First-principles data

At the r2SCAN+rVV10 level, AgCl$_{6}$NaZn$_{2}$ (C2/c) shows an electron mass (at 12° from the normal to the bc plane) of 0.37 m_e, an electron mass (along b) of 0.40 m_e and an electron mass (at 12° from c) of 0.41 m_e.
According to r2SCAN+rVV10, Na2HPO3·5H2O (Pmn21) has an electron mass (along a) of 0.71 m_e, an electron mass (along b) of 0.72 m_e and an electron mass (along c) of 1.1 m_e.
At the r2SCAN meta-GGA level, As$_{2}$In$_{2}$O$_{7}$Sr (R32) shows an electron mass (in the ab plane) of 1.3 m_e and an electron mass (along c) of 0.99 m_e.
According to r2SCAN+rVV10, CaCl$_{9}$Cs$_{3}$Hg$_{2}$ (P-3m1) has an electron mass (in the ab plane) of 0.27 m_e and an electron mass (along c) of 0.42 m_e.
According to r2SCAN+rVV10, Br$_{6}$CsLiTi (P312) has an electron mass (in the ab plane) of 5.1 m_e and an electron mass (along c) of 40 m_e.
According to r2SCAN meta-GGA, O$_{3}$ScY (P6$_{3}$/mmc) has an electron mass (in the ab plane) of 0.62 m_e.
At the r2SCAN meta-GGA level, Cs$_{3}$O$_{8}$Ta (I-42m) shows an electron mass (in the ab plane) of 2.1 m_e and an electron mass (along c) of 0.73 m_e.
At the r2SCAN+U level, Ag$_{2}$F$_{5}$Fe (Immm) shows an electron mass (along a) of 12 m_e, an electron mass (along b) of 14 m_e and an electron mass (along c) of 26 m_e.
At the r2SCAN meta-GGA level, H$_{2}$I$_{3}$O$_{9}$Rb (P1) shows an electron mass (at 5° from [10−1]) of 0.96 m_e, an electron mass (at 18° from [111]) of 7.4 m_e and an electron mass (at 16° from the normal to the ac plane) of 12 m_e.
According to r2SCAN+rVV10, C$_{15}$H$_{19}$ClN$_{2}$OS (P-1) has an electron mass (along a) of 2.1 m_e, an electron mass (at 10° from b) of 7.7 m_e and an electron mass (at 5° from the normal to the ab plane) of 35 m_e.
At the r2SCAN meta-GGA level, AuGd$_{3}$O$_{6}$ (P-1) shows an electron mass (at 6° from b) of 1.0 m_e, an electron mass (at 7° from a) of 3.0 m_e and an electron mass (at 5° from the normal to the ab plane) of 18 m_e.
At the r2SCAN+rVV10 level, monoclinic C3H9AlCl2OSi (P21/c, #14) shows an electron mass (along b) of 0.55 m_e, an electron mass (at 23° from [10−1]) of 0.56 m_e and an electron mass (at 18° from [101]) of 0.59 m_e.
At the r2SCAN meta-GGA level, FeNaS$_{3}$V (P2$_{1}$/m) shows an electron mass (along b) of 2.4 m_e, an electron mass (at 2° from [101]) of 6.1 m_e and an electron mass (at 16° from [10−1]) of 45 m_e.
At the r2SCAN meta-GGA level, Ca$_{5}$O$_{15}$Ta$_{4}$ (P-3c1) shows an electron mass (in the ab plane) of 1.1 m_e and an electron mass (along c) of 9.0 m_e.
At the r2SCAN+rVV10 level, C$_{19}$H$_{24}$N$_{4}$O$_{3}$ (P1) shows an electron mass (at 8° from a) of 1.3 m_e and an electron mass (at 8° from the normal to the ac plane) of 4.4 m_e.
At the r2SCAN+rVV10 level, C$_{22}$H$_{22}$Cl$_{2}$S$_{2}$ (P-1) shows an electron mass (at 7° from b) of 1.8 m_e, an electron mass (at 7° from the normal to the bc plane) of 4.5 m_e and an electron mass (at 5° from the normal to the ab plane) of 38 m_e.